Computed values

crystal	space group	functional	remark	result
Mn₄HfP₂	P4₂/mnm	r²SCAN	-	N(EF) 0.73 per eV per atom
NdKGeS₄	P2₁	r2SCAN+rVV10 shifted to the HSE06 gap	-	refractive index n for 589 nm light polarised almost normal to the a–b plane 2.25; refractive index along the b axis at 589 nm 2.30; index of refraction at 589 nm along a principal axis tilted 6° from a 2.36
Fr2MnBr5	I4mm	r2SCAN+U+rVV10	-	VB effective density of states at room temperature 2.9e+19 cm⁻³; ΔE to next VB (same spin) 0.25 eV; energy distance to the opposite-spin VBM 0.37 eV
Mg3Rh2Ga2	R-3m	r²SCAN	-	interband imaginary permittivity ε″ at 0.5 eV 64; interband imaginary permittivity ε″ at 0.75 eV 28; interband imaginary permittivity ε″ at 1 eV 18; interband imaginary permittivity ε″ at 1.25 eV 14; interband imaginary permittivity ε″ at 1.5 eV 11; interband imaginary permittivity ε″ at 2 eV 14
K4(H6TeO6)(P4O12)·2H2O	C2/c	r²SCAN	-	energy spacing of the two uppermost valence bands 0.00 eV
MoNb₂B₆	P6/mmm	r²SCAN	-	shortest B–B distance 1.76 Å; closest Mo–B contact distance 2.43 Å; closest Nb–B contact distance 2.44 Å
TlFe2Cl8	C2/m	r2SCAN+U+rVV10 shifted to the HSE06 gap	-	n∞ 2.14; high-frequency relative permittivity 4.59; index of refraction at 589 nm 2.83; birefringence in the long-wavelength limit 0.379; birefringence value (Δn) at λ = 589 nm 1.358; direct absorption edge (α = 1 μm⁻¹) 1.14 eV
Ti2NbAuN	P4/mmm	r²SCAN	-	interband imaginary permittivity ε″ at 3 eV 11; interband imaginary permittivity ε″ at 5 eV 6.4
Sn₂AgCa₃	Pnma	r²SCAN	-	EFG Vzz (Ag) 10.4 ×10²¹ V/m²; EFG asymmetry parameter η at the Ag site 0.09
InLuFr₂I₆	Fm3̄m	r2SCAN+rVV10	-	calculated energy band gap 2.6 eV
BiZnTi₄	Cmmm	r²SCAN	-	interband imaginary permittivity ε″ at 3 eV 15; interband imaginary permittivity ε″ at 5 eV 11
Zr₂CAs	P6₃/mmc	r²SCAN	metallic, and in good metals electrons carry most of the heat	electronic contribution to the thermal conductivity at room temperature (Wiedemann–Franz law) 17 W/mK; bulk modulus divided by modulus of rigidity 1.58; longitudinal sound velocity 6.79 km s⁻¹; transverse acoustic velocity 3.98 km s⁻¹; mean acoustic wave velocity 4.41 km s⁻¹; Debye temperature 516 K; minimum lattice thermal conductivity κ_min 1.3 W/mK